Simulation summary

Compound; Case; Method; Remark; Change in adsorption energy from the clean surface (positive if weaker) [eV]
HCHO/Rh(111) (methylcyclopentadienyl precoverage 1.9 nm⁻²); in-plane cell area 1.57 nm²; rev-vdW-DF2; "this method missed its lab check on clean surfaces; the clean surface's cell may differ in width"; 0.04